Q: What does r2SCAN+rVV10 give for CsAuSnS3 (space group C2/m, No. 12)?
A: The density is 4.99 g/cm³, the energy above competing phases is 23 meV/atom and the cohesive energy is 3.62 eV/atom.

Task: estimate the r²SCAN result for MgIn2GeN4 (space group I-42m, No. 121).
Answer: density 5.84 g/cm³, energy above competing phases 40 meV/atom and cohesive energy 4.06 eV/atom

Q: What does r2SCAN+U give for Ni15RhSi8O32 (space group P-1, No. 2)?
A: The density is 5.41 g/cm³ and the energy above competing phases is 31 meV/atom.

Task: estimate the r²SCAN result for NaSr6Nb(BO3)6 (space group R-3, No. 148).
Answer: density 4.10 g/cm³, energy above competing phases 22 meV/atom and cohesive energy 6.29 eV/atom